Simulation summary

a-InGaZnO4 (cooling rate 270 K/ps), O atom (bonded to 4 In; to 3 In without the defect; 3.70 Å from the defect) at an O vacancy holding one H (charge -1; as H on metal; the missing O was bonded to 1 In, 1 Ga and 2 Zn; nearest metals Zn at 1.8 Å, In at 2.0 Å, Ga at 2.2 Å, Zn at 2.3 Å and In at 3.4 Å) by HSE06 on r2SCAN geometries (remark: such values missed their lab check; a learned potential made the glass; it may ionize in a larger cell; metals trap two of the electrons, and in HSE06 such forms are almost never as stable as charge +1; includes a lasting rearrangement of the glass) => quadrupole coupling C_Q of ¹⁷O 4.39 MHz
amorphous In-Ga-Zn oxide (In:Ga:Zn = 2:1:1), O atom (bonded to 1 Ga and 2 Zn; 3.32 Å from the defect) at interstitial H (charge -1; as H on metal; nearest metals In at 1.8 Å, Ga at 2.4 Å, In at 2.6 Å, In at 3.2 Å and Zn at 3.4 Å) by HSE06 on r2SCAN geometries (remark: such values missed their lab check; a learned potential made the glass; usually not the lowest form at this charge; includes a lasting rearrangement of the glass) => quadrupole coupling C_Q of ¹⁷O 5.48 MHz
amorphous oxide with a metal composition of In:Ga:Zn = 5:1:6, O atom (bonded to 1 In and 3 Zn; 2.90 Å from the defect) at an O vacancy (charge +2; the missing O was bonded to 2 In and 2 Zn; nearest metals Zn at 2.3 Å, In at 2.4 Å, Zn at 2.5 Å, In at 2.6 Å and Zn at 3.0 Å) by r2SCAN (remark: such values missed their lab check; a learned potential made the glass) => quadrupole coupling C_Q of ¹⁷O 1.73 MHz, field-gradient asymmetry η 0.57
a-InZnO (In:Zn = 1:3), O atom (bonded to 1 In and 2 Zn; to 1 In and 3 Zn without the defect; 3.06 Å from the defect) at an O vacancy holding one H (charge +1; as H on metal; the missing O was bonded to 3 In and 1 Zn; nearest metals Zn at 2.0 Å, In at 2.1 Å, In at 2.2 Å, In at 2.7 Å and Zn at 2.8 Å) by LAK on r2SCAN geometries (remark: such values missed their lab check; a learned potential made the glass) => quadrupole coupling C_Q of ¹⁷O 4.40 MHz